{"formula": "La4 P1 Pd1 Te2", "sg": "#10", "xc": "r2SCAN+rVV10", "mean Bader basin volume (La) [Å³]": 23.8, "mean Bader basin volume (Pd) [Å³]": 34.1, "mean Bader basin volume (P) [Å³]": 33.1, "mean Bader basin volume (Te) [Å³]": 41.7}
{"formula": "sodium lithium bromide Na2LiBr3", "sg": "#12", "xc": "r2SCAN+rVV10 shifted to the HSE06 gap", "onset of direct absorption at 1 per μm [eV]": 5.68, "computed onset above band gap [eV]": 0.01, "onset of direct absorption at 10 per μm [eV]": 6.38, "direct absorption at 589 nm [per μm]": 0.00, "efficiency of an ideal solar cell 0.5 μm thick by direct absorption [%]": 0.0}
{"formula": "cesium plutonium chloride Cs3Pu2Cl8", "sg": "#2", "xc": "r2SCAN+U", "nearest neighbours (Pu–Cl) [Å]": 2.76, "nearest neighbours (Cs–Cl) [Å]": 3.38}
{"formula": "Cd4 Po1 Se3", "sg": "#25", "xc": "r2SCAN+rVV10", "states at Fermi level with spin-orbit coupling [per eV per atom]": 0.007}
{"formula": "C2 Hf4 Sb1 Te1", "sg": "#187", "xc": "r²SCAN", "states at the Fermi level [per eV per atom]": 0.30}
{"formula": "Mg-Ga-Al compound MgGa9Al2", "sg": "#123", "xc": "r²SCAN", "states at the Fermi level [per eV per atom]": 0.37}
{"formula": "KNa3FeH6", "sg": "R-3m", "xc": "r2SCAN shifted to the HSE06 gap", "refractive index at long wavelengths": 1.68, "electronic permittivity": 2.82, "refractive index at 589 nm": 1.73, "birefringence at long wavelengths": 0.007, "birefringence at 589 nm": 0.014, "Abbe number": 17}
{"formula": "strontium silver fluoride Sr2Ag2F7", "sg": "#12", "xc": "r2SCAN shifted to the HSE06 gap", "refractive index at long wavelengths": 1.95, "electronic permittivity": 3.79, "birefringence at long wavelengths": 1.180, "birefringence at 589 nm": 1.285, "onset of direct absorption at 1 per μm [eV]": 1.36, "computed onset above band gap [eV]": 0.00}